Simulation summary

Compound  System  Theory  Remark  Potential step at an n-type carrier density of 3×10¹³ cm⁻² [mV]
2L HfS$_2$ with antiparallel AbC-AcB stacking order  stacking listed bottom to top, anions in uppercase, symmetric dual-gate doping, electronic temperature 300 K, fixed atomic positions, step = top minus bottom vacuum potential, both extrapolated to the midplane between the outermost atoms  rev-vdW-DF2  the same calculation in r2SCAN+rVV10 missed its lab check  10.0
pair of identically oriented InSe monolayers stacked as AbbA BccB  stacking listed bottom to top, anions in uppercase, symmetric dual-gate doping, electronic temperature 300 K, fixed atomic positions, step = top minus bottom vacuum potential, both extrapolated to the midplane between the outermost atoms  rev-vdW-DF2  the same calculation in r2SCAN+rVV10 missed its lab check  -18.0
3L H-MoTe$_2$ (AbA CaC AbA)  stacking listed bottom to top, anions in uppercase, symmetric dual-gate doping, electronic temperature 300 K, fixed atomic positions, step = top minus bottom vacuum potential, both extrapolated to the midplane between the outermost atoms  rev-vdW-DF2  the same calculation in r2SCAN+rVV10 missed its lab check  0.0
4-layer WS$_2$ slab with stacking order AbA BcB CaC AbA  stacking listed bottom to top, anions in uppercase, symmetric dual-gate doping, electronic temperature 300 K, fixed atomic positions, step = top minus bottom vacuum potential, both extrapolated to the midplane between the outermost atoms  r2SCAN+rVV10  this method missed its lab check  -18.4
R-type WSi$_2$N$_4$ bilayer with AbBcBbA BcCaCcB stacking  stacking listed bottom to top, anions in uppercase, symmetric dual-gate doping, electronic temperature 300 K, fixed atomic positions, step = top minus bottom vacuum potential, both extrapolated to the midplane between the outermost atoms  rev-vdW-DF2 with spin-orbit coupling  the same calculation in r2SCAN+rVV10 missed its lab check  18.2
WSe$_2$ (4 ML, layer sequence AbA BcB AbA BcB)  stacking listed bottom to top, anions in uppercase, symmetric dual-gate doping, electronic temperature 300 K, fixed atomic positions, step = top minus bottom vacuum potential, both extrapolated to the midplane between the outermost atoms  r2SCAN+rVV10  this method missed its lab check  -21.0
vertical heterojunction of single-layer MoSe$_2$ over single-layer WSe$_2$ in parallel AbA BcB stacking  sites lettered from the bottom, anions in capitals, strained to a common lattice, doped by two symmetric gates, carriers at 300 K, atoms held fixed, steps are vacuum above minus below, each extrapolated to the plane midway between the outermost atoms  rev-vdW-DF2  the same calculation in r2SCAN+rVV10 missed its lab check  -156.4
a 3-layer stack of MoS2 in AbA CaC AbA stacking  sites lettered from the bottom, anions in capitals, doped by two symmetric gates, carriers at 300 K, atoms held fixed, steps are vacuum above minus below, each extrapolated to the plane midway between the outermost atoms  rev-vdW-DF2 with spin-orbit coupling  the same calculation in r2SCAN+rVV10 missed its lab check  0.0
AcBbA BcCaB-stacked bilayer In$_2$S$_3$ (α-In$_2$Se$_3$ structure) with the tetrahedral sides facing each other  stacking listed bottom to top, anions in uppercase, symmetric dual-gate doping, electronic temperature 300 K, fixed atomic positions, step = top minus bottom vacuum potential, both extrapolated to the midplane between the outermost atoms  r2SCAN+rVV10  this method missed its lab check  4.0
a bilayer of WSSe (Se-W-S from the bottom) on WSSe (S-W-Se from the bottom) in AbA BcB stacking  sites lettered from the bottom, anions in capitals, doped by two symmetric gates, carriers at 300 K, atoms held fixed, steps are vacuum above minus below, each extrapolated to the plane midway between the outermost atoms  r2SCAN+rVV10  this method missed its lab check  -9.2
0°-aligned heterobilayer with a MoS$_2$ bottom layer, a WS$_2$ top layer and the stacking sequence AbA CaC  sites lettered from the bottom, anions in capitals, strained to a common lattice, doped by two symmetric gates, carriers at 300 K, atoms held fixed, steps are vacuum above minus below, each extrapolated to the plane midway between the outermost atoms  rev-vdW-DF2 with spin-orbit coupling  the same calculation in r2SCAN+rVV10 missed its lab check  154.3